Crystal, System, Theory, Remark, Result
As in place of Si at the interface of C54-TiSi2(311) on Si(111), 1.3×10¹⁴ per cm², HSE06, the contact is strongly strained; an idealized interface; the same calculation in r2SCAN failed its lab check, "energy on the substitutional site in the interior of Si relative to the main interface site 0.89 eV; site energy when replacing a host atom in the third silicon atomic layer, with the main interface site taken as zero 0.50 eV; ΔE of X_Si in the first C54-TiSi2 atomic layer vs. the main interface site 0.00 eV; −E_seg for a dopant on the Si site in bulk C54-TiSi2, with E_seg = E(main interface site) − E(bulk) 0.20 eV"
Zn replacing Ge or Si at the interface between Ge and the Si(110) substrate, 1.59×10¹⁴ per cm², r²SCAN, -, energy for Ge-site substitution in the second atomic layer of Ge with respect to the main interfacial site 0.00 eV; energy on the substitutional site in the interior of Ge relative to the main interface site -0.11 eV
magnesium substituted for gallium or indium at the interface between In0.25Ga0.75As and the GaAs(001) substrate, 1.56×10¹⁴ per cm², HSE06, -, "energy at the Ga site in bulk GaAs relative to the main interface site 0.24 eV; E_rel (Ga site, In0.25Ga0.75As atomic layer 2, main interface site = 0) 0.00 eV; energy at the Ga site in bulk In0.25Ga0.75As relative to the main interface site -0.05 eV"
Ge→P substitution at the NiGe(010)/Ge(001) junction interface, 1.55×10¹⁴ per cm², r²SCAN, a lone dopant may differ; an idealized interface; this method failed its lab check, "ΔE vs. main interface site (Ge site, 3rd atomic layer of NiGe) 0.29 eV; energy at the Ge site in bulk NiGe relative to the main interface site 0.23 eV"